{"compound": "single Sn adatom at a close-packed step on the Ag(100) surface", "method": "transition-state theory on RPBE with r2SCAN+rVV10's prefactor", "remark": "the same calculation in r2SCAN+rVV10 missed its lab check on barriers", "rate per path of descending the step by a hop (25 °C) [s⁻¹]": 0.016, "rate per path of descending the step by a hop (100 °C) [s⁻¹]": 11, "rate per path of descending the step by a hop (250 °C) [s⁻¹]": 19000, "rate per path of descending the step by a hop (400 °C) [s⁻¹]": 1.2e+06}
{"compound": "single Zn atom adsorbed at the B step edge (triangular microfacet) of Au(111)", "method": "transition-state theory on PBEsol with r2SCAN+rVV10's prefactor", "remark": "the same calculation in r2SCAN+rVV10 missed its lab check on barriers", "rate per path of descending the step by a hop (25 °C) [s⁻¹]": 3.4e+09, "rate per path of descending the step by a hop (100 °C) [s⁻¹]": 1.2e+10, "rate per path of descending the step by a hop (250 °C) [s⁻¹]": 5.6e+10}
{"compound": "lone Ta adatom at a square-microfaceted A step on Pt(111)", "method": "transition-state theory on PBEsol", "remark": "the same calculation in r2SCAN+rVV10 missed its lab check on barriers; the adatom is metastable, as it's lower once it enters or rearranges the surface", "rate per path of descending the step by a hop (25 °C) [s⁻¹]": 2.7e-12, "rate per path of descending the step by a hop (100 °C) [s⁻¹]": 1.8e-07, "rate per path of descending the step by a hop (250 °C) [s⁻¹]": 0.058, "rate per path of descending the step by a hop (400 °C) [s⁻¹]": 66}
{"compound": "a single Pt adatom at a B step (with a triangular microfacet) of Ru(0001)", "method": "transition-state theory on RPBE with PBEsol's prefactor", "remark": "the same calculation in r2SCAN+rVV10 missed its lab check on barriers", "rate per path of descending the step by a hop (25 °C) [s⁻¹]": 3.3e+06, "rate per path of descending the step by a hop (100 °C) [s⁻¹]": 4.4e+07, "rate per path of descending the step by a hop (250 °C) [s⁻¹]": 8.3e+08, "rate per path of descending the step by a hop (400 °C) [s⁻¹]": 4.2e+09}
{"compound": "lone Mg adatom at a square-microfaceted A step on Ni(111)", "method": "transition-state theory on RPBE", "remark": "the same calculation in r2SCAN+rVV10 missed its lab check on barriers", "rate per path of descending the step by a hop (25 °C) [s⁻¹]": 18000, "rate per path of descending the step by a hop (100 °C) [s⁻¹]": 790000, "rate per path of descending the step by a hop (250 °C) [s⁻¹]": 5.9e+07, "rate per path of descending the step by a hop (400 °C) [s⁻¹]": 6.4e+08}
{"compound": "a single Sn adatom at a close-packed step of Rh(100)", "method": "transition-state theory on PBEsol", "remark": "the same calculation in r2SCAN+rVV10 missed its lab check on barriers", "rate per path of descending the step by a hop (25 °C) [s⁻¹]": 4.8e-07, "rate per path of descending the step by a hop (100 °C) [s⁻¹]": 0.0028, "rate per path of descending the step by a hop (250 °C) [s⁻¹]": 55, "rate per path of descending the step by a hop (400 °C) [s⁻¹]": 13000}